First-principles data

[transition-state theory on r2SCAN+rVV10] bare W(110) surface, reaction HfCp2Me2 → C12H15Hf* + H* (by C-H scission; HfCp2Me2 = bis(cyclopentadienyl)dimethylhafnium), 1.13 nm² periodic slab, gas held at 10 Pa (remark: this method missed its lab check on sticking probabilities; a higher saddle may lie on the way; a lower path may exist; other bonds change too; the adsorbed molecule has a nearly broken bond; with estimated vibrations): log10(r_net / s⁻¹) per site at 150 °C, competing reactions neglected = -18.3, log10(r_net / s⁻¹) per site at 250 °C, competing reactions neglected = -12.2, log10(r_net / s⁻¹) per site at 350 °C, competing reactions neglected = -8.1, log10(r_net / s⁻¹) per site at 450 °C, competing reactions neglected = -5.1
[transition-state theory on HSE06-D3(BJ)//r2SCAN+rVV10] amorphous SiO2 with 4.1 OH per nm², reaction O-H* + Mo(NtBu)2(NMe2)2 → O-Mo(NtBu)2(NMe2)* + HNMe2 (Mo(NtBu)2(NMe2)2 = bis(tert-butylimido)bis(dimethylamido)molybdenum) at a full inhibitor layer of acetic acid (bound by AcOH + OH* → C2H3O2* + H2O; 3.4 per nm²), less one molecule per cell,, 1.45 nm² cell, gas at 10 Pa (remark: not checked against measurements; an unconfirmed saddle; one patch of a glass that a learned potential made; the separated products may be too high; the slab has a lower form; with estimated vibrations): log10(r_net / s⁻¹) per site at 150 °C, competing reactions neglected = 4.1, log10(r_net / s⁻¹) per site at 250 °C, competing reactions neglected = 4.0, log10(r_net / s⁻¹) per site at 350 °C, competing reactions neglected = 3.3
[transition-state theory on rev-vdW-DF2//r2SCAN+rVV10] bare Cu(111) surface, reaction [CH3S]* + Hf(NMe2)4 → NMe2* + [CH3S]Hf(NMe2)3 (Hf(NMe2)4 = tetrakis(dimethylamido)hafnium) at a full inhibitor layer of methanethiol (bound by MeSH → CH3S* + ½ H2; 6.1 per nm²), 1.48 nm² periodic slab, gas held at 10 Pa (remark: not checked against measurements; a lower path may exist; an unconfirmed saddle; the separated products may be too high; with estimated vibrations): log10(r_net / s⁻¹) per site at 150 °C, competing reactions neglected = -28.4, log10(r_net / s⁻¹) per site at 250 °C, competing reactions neglected = -24.0, log10(r_net / s⁻¹) per site at 350 °C, competing reactions neglected = -21.0
[transition-state theory on r2SCAN+rVV10] bare Ru(0001) surface, reaction Ru(dmbd)(CO)3 → C9H9O3Ru* + H* (by C-H scission; Ru(dmbd)(CO)3 = tricarbonyl(2,3-dimethylbutadiene)ruthenium) at a full inhibitor layer of acetylacetone (enol) (bound by Hacac → C5H7O2* + ½ H2; 2.5 per nm²), 1.57 nm² periodic slab, gas held at 10 Pa (remark: not checked against measurements; a product has no bond to the surface, and might desorb; an unconfirmed saddle; assumes that the H is carried off; its electronic state is in doubt; with estimated vibrations): log10(r_net / s⁻¹) per site at 150 °C, competing reactions neglected = -14.9, log10(r_net / s⁻¹) per site at 250 °C, competing reactions neglected = -12.6, log10(r_net / s⁻¹) per site at 350 °C, competing reactions neglected = -11.0
[transition-state theory on r2SCAN+rVV10] bare Mo(110), reaction [C5H7O2]* + Mo(NtBu)2(NMe2)2 → NMe2* + [C5H7O2]Mo(NtBu)2(NMe2)* (Mo(NtBu)2(NMe2)2 = bis(tert-butylimido)bis(dimethylamido)molybdenum) at a full inhibitor layer of acetylacetone (enol) (bound by Hacac → C5H7O2* + ½ H2; 3.3 per nm²), 1.54 nm² cell, gas at 10 Pa (remark: not checked against measurements; from a constrained structure, not a true saddle; the final products' energy is unknown; with estimated vibrations): log10(r_net / s⁻¹) per site at 150 °C, competing reactions neglected = -49.1, log10(r_net / s⁻¹) per site at 250 °C, competing reactions neglected = -40.9, log10(r_net / s⁻¹) per site at 350 °C, competing reactions neglected = -35.4
[transition-state theory on HSE06-D3(BJ)//r2SCAN+rVV10] OH-terminated amorphous Ta2O5 (4.7 OH nm⁻²), reaction [C2H5O]* + Ru(EtCp)2 → EtCp* + [C2H5O]Ru(EtCp) (Ru(EtCp)2 = bis(ethylcyclopentadienyl)ruthenium) at a full inhibitor layer of ethanol (bound by EtOH + OH* → C2H5O* + H2O; 4.7 per nm²), less one molecule per cell,, 1.27 nm² periodic slab, gas held at 10 Pa (remark: not checked against measurements; no saddle was found; one patch of a glass that a learned potential made; the products lie above the transition state; the slab has a lower form; with estimated vibrations): log10(r_net / s⁻¹) per site at 150 °C, competing reactions neglected = -27.6, log10(r_net / s⁻¹) per site at 250 °C, competing reactions neglected = -21.7, log10(r_net / s⁻¹) per site at 350 °C, competing reactions neglected = -17.6
[transition-state theory on optB88-vdW//r2SCAN+rVV10] bare TiN(100) slab, reaction [C5HF6O2]* + MoO2Cl2 → Cl* + [C5HF6O2]MoO2Cl* at a full inhibitor layer of hexafluoroacetylacetone (enol) (bound by Hhfac → C5HO2F6* + ½ H2; 2.8 per nm²), 1.78 nm² periodic slab, gas held at 10 Pa (remark: not checked against measurements; its electronic state is in doubt; other bonds change too; the product can fall back, so it assumes a further step that takes 1 s; with estimated vibrations): log10(r_net / s⁻¹) per site at 250 °C, competing reactions neglected = -22.6, log10(r_net / s⁻¹) per site at 400 °C, competing reactions neglected = -18.5, log10(r_net / s⁻¹) per site at 550 °C, competing reactions neglected = -17.6
[transition-state theory on ωB97M-V//r2SCAN+rVV10] OH-terminated amorphous HfO2 (6.7 OH nm⁻²), reaction O-H* + HfCp(NMe2)3 → O-Hf(C5H5)(NMe2)2* + HNMe2 (HfCp(NMe2)3 = (cyclopentadienyl)tris(dimethylamido)hafnium) at a full inhibitor layer of hexanethiol (bound by HexSH + OH* → C6H13S* + H2O; 4.2 per nm²), 1.19 nm² periodic slab, gas held at 10 Pa (remark: not checked against measurements; from a constrained structure, not a true saddle; one patch of a glass that a learned potential made; the final products' energy is unknown; with estimated vibrations): log10(r_net / s⁻¹) per site at 150 °C, competing reactions neglected = -56.3, log10(r_net / s⁻¹) per site at 250 °C, competing reactions neglected = -46.9, log10(r_net / s⁻¹) per site at 350 °C, competing reactions neglected = -40.5